Simulation summary

We ran DFT (PBE) on Li4SrP2 (space group R-3m) and found that its theoretical smallest direct gap is 1.872 eV.

When monoclinic NiPdPt2Si4 (space group #6) is calculated with PET-OMat-S (machine-learned potential), the volume is 14.5 Å³ per atom.

When orthorhombic Mg2Cd2S3Se (space group #25) is calculated with PBE+D3, the mean electron mass is 0.19 electron masses.

When rhombohedral GeSiN2 (space group #160) (+2% biaxial strain in the (0001) plane) is calculated with DFT (LDA), the theoretical band gap is 1.74 eV.

When hexagonal MnTe (space group #194) (+1.2% biaxial strain in the (0001) plane) is calculated with MACE-MPA-0 (machine-learned potential), the energy relative to the unstrained cell is 1.526 meV/atom and the mean in-plane stress, positive in tension is 0.846 GPa.

We ran DFT (PBEsol) on tetragonal PdAg2H4 (space group #139) (remark: doubtful: the cell is unstable against strain in DFT) and found that its elastic constant C11 is 143.0 GPa, its elastic constant C12 is 30.46 GPa, its elastic constant C13 is 53.79 GPa, its elastic constant C33 is 153.4 GPa and its elastic constant C44 is -30.98 GPa.

We ran DFT (r2SCAN) on hexagonal ZnMn2Cs3F9 (space group #194) and found that its theoretical gap between filled and empty bands at the mesh's k-points, which can be wider than the band gap (0 if under 0.1 eV) is 3.44 eV.

When rhombohedral Sn3Ge3As8 (space group #146) is calculated with SevenNet-l3i5 (machine-learned potential), the shear modulus (Hill average) is 6.26 GPa, the Young's modulus (Hill average) is 17.40 GPa, the elastic constant C11 is 38.44 GPa, the elastic constant C12 is 19.24 GPa, the elastic constant C13 is 18.81 GPa and the elastic constant C33 is 45.18 GPa.